[DFT (r2SCAN)] yttrium nickel aluminum silicide YNiAl4Si2 (R-3m, rhombohedral): density ρ = 3.576 g/cm³, mean distance to the closest neighbouring atom = 2.505 angstrom, lattice constant a = 4.047 angstrom, cell length c = 30.61 angstrom, mean bond length between the Si site and its 7 nearest neighbours = 2.710 angstrom
[DFT (r2SCAN)] Ta-Mo-Re compound Ta2MoRe (Fm-3m, cubic): density ρ = 16.28 g/cm³, mean distance to the closest neighbouring atom = 2.773 angstrom, lattice constant a = 6.405 angstrom, mean bond length between the Re site and its 8 nearest neighbours = 2.773 angstrom
[DFT (PBEsol)] Hf-Co compound Hf15Co (Cmmm, orthorhombic): density ρ = 13.74 g/cm³, mean distance to the closest neighbouring atom = 2.883 angstrom, lattice constant a = 7.293 angstrom, cell length b = 9.602 angstrom, cell length c = 9.442 angstrom, mean bond length between the Hf site and its 8 nearest neighbours = 3.012 angstrom
[DFT (r2SCAN)] titanium tungsten nitride Ti3WN6 (Cmc21, orthorhombic): density ρ = 6.207 g/cm³, mean distance to the closest neighbouring atom = 1.928 angstrom, lattice constant a = 8.020 angstrom, cell length b = 10.93 angstrom, cell length c = 5.023 angstrom, mean bond length between the Ti site and its 7 nearest neighbours = 2.204 angstrom
[DFT (r2SCAN)] Zr6B3N2 (C2/m, monoclinic): density ρ = 6.185 g/cm³, mean distance to the closest neighbouring atom = 2.326 angstrom, lattice constant a = 5.872 angstrom, cell length b = 10.15 angstrom, cell length c = 5.815 angstrom, lattice angle β of the conventional cell = 109.6 deg
[DFT (r2SCAN)] Cu6AgAuZn4 (I4/mmm): density ρ = 10.02 g/cm³, mean distance to the closest neighbouring atom = 2.538 angstrom, lattice constant a = 4.176 angstrom, cell length c = 18.01 angstrom, average Cu-site bond length (first coordination sphere) = 2.712 angstrom
[DFT (r2SCAN)] In6Sn6P2N (C2/m, monoclinic): density ρ = 6.644 g/cm³, mean distance to the closest neighbouring atom = 2.762 angstrom, lattice constant a = 6.353 angstrom, cell length b = 11.01 angstrom, cell length c = 10.56 angstrom, lattice angle β of the conventional cell = 90.00 deg
[DFT (r2SCAN)] InSbTe2 (Fd-3m, cubic): density ρ = 6.362 g/cm³, mean distance to the closest neighbouring atom = 3.153 angstrom, lattice constant a = 12.71 angstrom
[DFT (PBEsol)] CoFe8Ni3 (P2/m): density ρ = 8.531 g/cm³, mean distance to the closest neighbouring atom = 2.409 angstrom, lattice constant a = 4.866 angstrom, cell length b = 3.879 angstrom, cell length c = 7.047 angstrom, lattice angle β of the conventional cell = 94.02 deg
[DFT (PBEsol)] zirconium palladium germanide Zr4Pd7Ge6 (Im-3m, cubic): density ρ = 9.238 g/cm³, mean distance to the closest neighbouring atom = 2.645 angstrom, lattice constant a = 8.221 angstrom, average Pd-site bond length (first coordination sphere) = 2.575 angstrom
[DFT (PBEsol)] Co-Ir-Pt compound CoIrPt4 (Cmmm, orthorhombic): density ρ = 20.09 g/cm³, mean distance to the closest neighbouring atom = 2.666 angstrom, lattice constant a = 3.832 angstrom, cell length b = 11.60 angstrom, cell length c = 3.836 angstrom, mean bond length between the Ir site and its 12 nearest neighbours = 2.683 angstrom
[DFT (PBEsol)] Sr2Rh4NiSn3 (P-4m2): density ρ = 8.110 g/cm³, mean distance to the closest neighbouring atom = 2.734 angstrom, lattice constant a = 4.354 angstrom, cell length c = 10.82 angstrom, average Sn-site bond length (first coordination sphere) = 2.595 angstrom